Computed values

GGA-PBEsol gives SiGe2N4 [I-42d] an energy of mixing from Ge3N4 and Si3N4 in the I-43d structure of -4.238 meV/atom.
PET-OMat-S (machine-learned potential) gives tetragonal Si5GeN8 [I-4, #82] an energy of mixing from Ge3N4 and Si3N4 in the I-43d structure of 4.010 meV/atom.